DFT results

Within r2SCAN meta-GGA, AgSbF6 in Ia-3 is found to have a mean Bader charge (Ag) of 0.89 e, a mean Bader charge (Sb) of 3.40 e and a mean Bader charge (F) of -0.71 e.

Within r2SCAN+rVV10, K2Mn3Se4 in Ibam is found to have a mean Bader charge (K) of 0.83 e, a mean Bader charge (Mn) of 1.02 e and a mean Bader charge (Se) of -1.18 e.

Within r2SCAN meta-GGA, PdPtAu6 in P4/mmm is found to have a mean Bader charge (Pd) of 0.08 e, a mean Bader charge (Pt) of -0.11 e and a mean Bader charge (Au) of 0.01 e.

CaTiIr in P4/nmm was studied in r2SCAN meta-GGA, where its mean Bader charge (Ca) equals 1.34 e, its mean Bader charge (Ti) equals 1.34 e and its mean Bader charge (Ir) equals -2.68 e.

Cs2AgCmI6 in Fm-3m was studied in r2SCAN+rVV10, where its mean Bader charge (Cs) equals 0.86 e, its mean Bader charge (Ag) equals 0.43 e, its mean Bader charge (Cm) equals 1.75 e and its mean Bader charge (I) equals -0.65 e.

YFe4B in P6/mmm was studied in r2SCAN meta-GGA, where its mean Bader charge (Y) equals 1.63 e, its mean Bader charge (Fe) equals -0.19 e and its mean Bader charge (B) equals -0.88 e.

Pt2Zn3In2 in P63/mmc was studied in r2SCAN meta-GGA, where its mean Bader charge (Pt) equals -1.30 e, its mean Bader charge (Zn) equals 0.39 e and its mean Bader charge (In) equals 0.72 e.

La2RuPd in Amm2 was studied in r2SCAN meta-GGA, where its mean Bader charge (La) equals 1.19 e, its mean Bader charge (Ru) equals -1.17 e and its mean Bader charge (Pd) equals -1.22 e.

Within r2SCAN+rVV10, PbZnIn2Br6 in R-3 is found to have a mean Bader charge (Pb) of 1.21 e, a mean Bader charge (Zn) of 1.10 e, a mean Bader charge (In) of 0.75 e and a mean Bader charge (Br) of -0.64 e.

Pb3Ge5Br16 in Cm was studied in r2SCAN+rVV10, where its mean Bader charge (Pb) equals 1.18 e, its mean Bader charge (Ge) equals 1.00 e and its mean Bader charge (Br) equals -0.53 e.

MgHfIrCu in F-43m was studied in r2SCAN meta-GGA, where its mean Bader charge (Mg) equals 1.60 e, its mean Bader charge (Hf) equals 1.65 e, its mean Bader charge (Ir) equals -2.48 e and its mean Bader charge (Cu) equals -0.77 e.

TiNb5Co6 in Immm was studied in r2SCAN meta-GGA, where its mean Bader charge (Ti) equals 1.34 e, its mean Bader charge (Nb) equals 0.81 e and its mean Bader charge (Co) equals -0.90 e.